Computed values

crystal	symmetry	system	functional	result
fergusonite gadolinium niobate	-	transition: Néel	r2SCAN fit to orders	mean-field Néel temperature T_N from energy mapping 3.0 K; Weiss temperature θ from a fit to spin-configuration energies -4 K; magnon bandwidth from energy mapping 0.000 meV; magnon speed from a fit to the energies of magnetic configurations 0.10 km/s
molybdenum(III) oxide	R-3c	transition: Néel	r2SCAN+U fit to orders	mean-field Néel temperature T_N from energy mapping 1214 K; Weiss temperature θ from a fit to spin-configuration energies -1283 K; magnon bandwidth from energy mapping 206 meV; magnon speed from a fit to the energies of magnetic configurations 56.2 km/s
strontium nickel oxide SrNi4O8	R-3m	transition: Néel	r2SCAN+U fit to orders	mean-field Néel temperature T_N from energy mapping 7.0 K; Weiss temperature θ from a fit to spin-configuration energies -13 K; magnon bandwidth from energy mapping 3 meV